Computed values

amorphous SiO2 surface with an OH density of 4.1 nm⁻², reaction O-[C4H12NSi]* + Ru(acac)3 → O-Ru(acac)2* + [C4H12NSi]acac (Ru(acac)3 = tris(acetylacetonato)ruthenium) at a full inhibitor layer of bis(dimethylamino)dimethylsilane (bound by SiMe2(NMe2)2 + H* → SiC4H12N* + C2H7N; 2.1 per nm²), 1.45 nm² supercell, gas pressure 10 Pa by transition-state theory on HSE06-D3(BJ)//r2SCAN+rVV10 (remark: not checked against measurements; a higher saddle may lie on the way; crowded by its periodic images; one patch of a glass that a learned potential made; the slab has a lower form; with estimated vibrations) → log10 of the first-order rate constant for reaction of the adsorbed species, in s⁻¹, at 250 °C -26.9
amorphous HfO2 surface with an OH density of 6.7 nm⁻², reaction OH* + CF3C2H4SH → C3H4F3S* + H2O, 1.19 nm² supercell, gas pressure 10 Pa by transition-state theory on optB88-vdW//r2SCAN+rVV10 (remark: r2SCAN+rVV10 missed its lab check on sticking probabilities; one patch of a glass that a learned potential made; with estimated vibrations) → log10 of the first-order rate constant for reaction of the adsorbed species, in s⁻¹, at 250 °C 12.3
clean TiN (100) facet, reaction Mo(cht)(CO)3 → MoC10H8O3* (in which its C bonds to the surface's N; Mo(cht)(CO)3 = tricarbonyl(cycloheptatriene)molybdenum), 1.16 nm² supercell, gas pressure 10 Pa by transition-state theory on rev-vdW-DF2//r2SCAN+rVV10 (remark: this method missed its lab check on sticking probabilities; the adsorbed molecule has a nearly broken bond; with estimated vibrations) → log10 of the first-order rate constant for reaction of the adsorbed species, in s⁻¹, at 250 °C 0.2
clean Mo(110), reaction [C4H9S]* + Mo(NMe2)4 → NMe2* + [C4H9S]Mo(NMe2)3 (Mo(NMe2)4 = tetrakis(dimethylamido)molybdenum) at a full inhibitor layer of butanethiol (bound by BuSH → C4H9S* + ½ H2; 5.9 per nm²), 1.54 nm² supercell, gas pressure 10 Pa by transition-state theory on rev-vdW-DF2//r2SCAN+rVV10 (remark: not checked against measurements; an inhibitor lifts off the surface, over an unknown barrier; from a constrained structure, not a true saddle; with estimated vibrations) → log10 of the first-order rate constant for reaction of the adsorbed species, in s⁻¹, at 250 °C -59.6
bare Ru(0001), reaction MoO2Cl2 → MoOCl2* + O* at a full inhibitor layer of trimethoxy(propyl)silane (bound by Si(nPr)(OMe)3 → SiC6H15O3* + ½ H2; 1.9 per nm²), 1.57 nm² cell, gas at 10 Pa by transition-state theory on optB88-vdW//r2SCAN+rVV10 (remark: not checked against measurements; from a constrained structure, not a true saddle; the adsorbed precursor is ionized, so this holds only at about one per cell; the inhibitors move aside, over an unknown barrier; the top may be a constrained point on the way into the layer; with estimated vibrations) → log10 of the first-order rate constant for reaction of the adsorbed species, in s⁻¹, at 400 °C 9.7, base-10 logarithm of the per-site forward rate in s⁻¹ at 400 °C, assuming no reverse reaction 3.8
amorphous Al2O3 surface with an OH density of 7.2 nm⁻², reaction MoCl5 → MoCl4* + Cl* at a full inhibitor layer of 1,2,4-triazole (bound by triazole + OH* → C2H2N3* + H2O; 2.7 per nm²), 1.11 nm² supercell, gas pressure 10 Pa by transition-state theory on HSE06-D3(BJ)//r2SCAN+rVV10 (remark: not checked against measurements; from a constrained structure, not a true saddle; one patch of a glass that a learned potential made; the slab has a lower form; the top may be a constrained point on the way into the layer; with estimated vibrations) → log10 of the first-order rate constant for reaction of the adsorbed species, in s⁻¹, at 400 °C 3.8
non-crystalline Si3N4 with 4.3 surface NH2 and 4.3 surface NH per square nanometer, reaction N-H* + Ru(tmm)(CO)3 → N-Ru(CO)3(tmm·H)* (Ru(tmm)(CO)3 = tricarbonyl(trimethylenemethane)ruthenium) at a full inhibitor layer of butyltrihydroxysilane (bound by Si(nBu)(OH)3 + NH2* → SiC4H11O3* + NH3; 3.4 per nm²), 1.16 nm² supercell, gas pressure 10 Pa by transition-state theory on optB88-vdW//r2SCAN+rVV10 (remark: not checked against measurements; from a constrained structure, not a true saddle; its edge-sharing tetrahedra may be unusually reactive; one patch of a glass that a learned potential made; the slab has a lower form; with estimated vibrations) → log10 of the first-order rate constant for reaction of the adsorbed species, in s⁻¹, at 250 °C -29.7
clean W(110), reaction [C4H7O]* + Ru(tmm)(CO)3 → [C4H7O]Ru(tmm)(CO)2* + CO (Ru(tmm)(CO)3 = tricarbonyl(trimethylenemethane)ruthenium) at a full inhibitor layer of butanal (bound by butanal → C4H7O* + ½ H2; 4.0 per nm²), 1.48 nm² supercell, gas pressure 10 Pa by transition-state theory on rev-vdW-DF2//r2SCAN+rVV10 (remark: not checked against measurements; from a constrained structure, not a true saddle; with estimated vibrations) → log10 of the first-order rate constant for reaction of the adsorbed species, in s⁻¹, at 250 °C -18.4
Cu2O(100) with 5.6 bridging OH per nm² (a model of copper's native oxide), reaction AlMe2(OiPr) → AlMe(OiPr)* + Me* (AlMe2(OiPr) = isopropoxodimethylaluminium), 1.43 nm² cell, gas at 10 Pa by transition-state theory on optB88-vdW//r2SCAN+rVV10 (remark: r2SCAN+rVV10 missed its lab check on sticking probabilities; includes a rearrangement of the surface; with estimated vibrations) → log10 of the first-order rate constant for reaction of the adsorbed species, in s⁻¹, at 250 °C 2.8
clean Cu(111), reaction Hf(NMe2)4 → Hf(NMe2)3* + NMe2* (Hf(NMe2)4 = tetrakis(dimethylamido)hafnium) at a full inhibitor layer of thiophene (bound by thiophene → C4H3S* + ½ H2; 4.7 per nm²), less one molecule per cell,, 1.48 nm² supercell, gas pressure 10 Pa by transition-state theory on optB88-vdW//r2SCAN+rVV10 (remark: not checked against measurements; a surface atom is drawn up, over an unknown barrier; an unconfirmed saddle; the inhibitors move aside, over an unknown barrier; with estimated vibrations) → log10 of the first-order rate constant for reaction of the adsorbed species, in s⁻¹, at 250 °C -9.0